Computed values

| Formula | Case | Theory | Remark | Result |
|---|---|---|---|---|
| clean, distorted cubic TaN(100) surface | surface Ta atom (bonded to H and 5 N, and to Si of the adsorbate; 0.6 Å below the adsorbate-free surface's top heavy atom; one of 2 alike) beside reacted Si2H6 (split into 2 × SiH3 (on Ta)), adsorbed at an areal density of 0.65/nm² | PBEsol ΔSCF on r²SCAN+rVV10 geometries | its lab check passed, but had no case like this; the thin slab distorts; the surface is metastable, as it has a lower form; the slab is probably too thin, so it may be 0.4 eV off; its calibration, in a metal, may not carry over; other products may be lower | binding energy E_b of the tantalum 4f7/2 level with respect to the Fermi energy after calibration to one experimental line 23.62 eV |
| dehydrated amorphous SiO2 with strained, exposed Si sites and 1.4 free OH/nm² | Ta atom (bonded to 5 Cl, and to O of the surface) of intact adsorbed TaCl5, adsorbed at an areal density of 0.69/nm² | HSE06 ΔSCF on r²SCAN+rVV10 geometries | its lab check passed, but had no case like this; one small patch, and a learned potential made the glass; the surface is metastable, as it has a lower form; its calibration, in a metal, may not carry over; at best metastable, as a reacted form is lower; a bond of the surface opens; less sure for a transition metal in a compound | E_B(Ta 4f7/2) (adsorbate-free surface E_vac = 0, calibrated to one experimental line) 31.57 eV |
| clean α-Al2O3(0001) slab | Ta atom (bonded to 5 Cl, and to 3 O of the surface) of intact adsorbed TaCl5, adsorbed at an areal density of 0.73/nm² | r²SCAN ΔSCF on r²SCAN+rVV10 geometries | its lab check passed, but had no case like this; its calibration, in a metal, may not carry over; less sure, as electrons probably drifted into a level that the hole pulls down; less sure for a transition metal in a compound | E_B(Ta 4f7/2) (adsorbate-free surface E_vac = 0, calibrated to one experimental line) 32.42 eV |
| amorphous InGaZnO4 with 6.9 OH per nm² | Ta atom (in Cl3HOTa; bonded to O and 3 Cl, and to 2 O of the surface) of the adsorbed product of the step O-TaCl4* + H2O → O-TaCl3(OH)* + HCl (earlier: TaCl5 binds at O-H and loses Cl as HCl), coverage 0.86 per nm² | HSE06 ΔSCF on r²SCAN+rVV10 geometries | its lab check passed, but had no case like this; one small patch, and a learned potential made the glass; the surface is metastable, as it has a lower form; its calibration, in a metal, may not carry over; the product may have lower forms; less sure, as electrons probably drifted into a level that the hole pulls down; less sure for a transition metal in a compound | E_B(Ta 4f7/2) (adsorbate-free surface E_vac = 0, calibrated to one experimental line) 31.88 eV |
| CoSi2(111) (bare, Si-Co-Si termination) | Ta atom (bonded to 5 N) of intact adsorbed Ta(NMe2)5, adsorbed at an areal density of 0.91/nm² | PBEsol ΔSCF on r²SCAN+rVV10 geometries | its lab check passed, but had no case like this; its calibration, in a metal, may not carry over; at best metastable, as a reacted form is lower; less sure for a transition metal in a compound | binding energy E_b of the tantalum 4f7/2 level with respect to the Fermi energy after calibration to one experimental line 24.45 eV |
| clean Ta(110) surface | surface Ta atom (bonded to 10 Ta, and to C of the adsorbate; 0.1 Å above the adsorbate-free surface's top heavy atom) beside reacted acetic acid (split into C2H3O (on Ta) and OH (on Ta)), adsorbed at an areal density of 0.81/nm² | PBEsol ΔSCF on r²SCAN+rVV10 geometries | other products may be lower | binding energy E_b of the tantalum 4f7/2 level with respect to the Fermi energy after calibration to one experimental line 22.13 eV; E_B(Ta 4f7/2) − E_B(substrate Ta 4f7/2) 0.57 eV |